compound & symmetry & method & result \\
\hline
Sr3In2SnGe & Imm2 & BEEF-vdW & density of states within about 0.2 eV of the Fermi level 0.302 states/eV per atom \\
Cs$_{6}$H$_{2}$ClF$_{3}$ & Cm & GGA-PBEsol & mean electron effective mass 0.51 electron masses \\